Calculated properties

transition-state theory on PBEsol with r2SCAN+rVV10's prefactor predicts that an isolated Ta adatom at the A step of stepped Os(0001) (square microfacet) (remark: the same calculation in r2SCAN+rVV10 missed its lab check on barriers) has a downhill hop rate across the step edge, per path, 25 °C of 8.7e-10 s⁻¹, a downhill hop rate across the step edge, per path, 100 °C of 1.8e-05 s⁻¹, a downhill hop rate across the step edge, per path, 250 °C of 1.5 s⁻¹ and a downhill hop rate across the step edge, per path, 400 °C of 790 s⁻¹. transition-state theory on PBEsol gives an isolated Co adatom at the A step of stepped Zr(0001) (square microfacet) (remark: the same calculation in r2SCAN+rVV10 missed its lab check on barriers; relaxed in another spin state, of nearly the same energy; functionals disagree on its spin; the prefactor is assumed, and may be tenfold off) a downhill hop rate across the step edge, per path, 25 °C of 1.6e+07 s⁻¹, a downhill hop rate across the step edge, per path, 100 °C of 1.9e+08 s⁻¹, a downhill hop rate across the step edge, per path, 250 °C of 3.1e+09 s⁻¹ and a downhill hop rate across the step edge, per path, 400 °C of 1.5e+10 s⁻¹.